Compound	Symmetry	Method	Result
C10H12IN3O6S	P21/m	r2SCAN+rVV10	electron mass (along b) 17 m_e; electron mass (at 2° from c) 46 m_e
CaMn3(CO3)4	R32	r2SCAN+U	electron mass (in the ab plane) 1.4 m_e; electron mass (along c) 2.5 m_e
RbAmO2(CO3)	P63/mmc	r2SCAN	electron mass (in the ab plane) 12 m_e
BiCuTeO6	P2/c	r2SCAN	electron mass (along c) 2.9 m_e; electron mass (along b) 3.1 m_e
RaTe2	I4/mcm	r2SCAN+rVV10	electron mass (in the ab plane) 0.31 m_e; electron mass (along c) 1.4 m_e
Cs4FeSe4	P42/nmc	r2SCAN+rVV10	electron mass (in the ab plane) 4.7 m_e; electron mass (along c) 1.9 m_e
CuInW2O8	C2/c	r2SCAN	electron mass (at 35° from the normal to the bc plane) 1.0 m_e; electron mass (along b) 2.1 m_e; electron mass (at 35° from c) 5.9 m_e
NaAl(CN2)2	Pbcn	r2SCAN	electron mass (along a) 0.36 m_e; electron mass (along b) 0.71 m_e; electron mass (along c) 5.5 m_e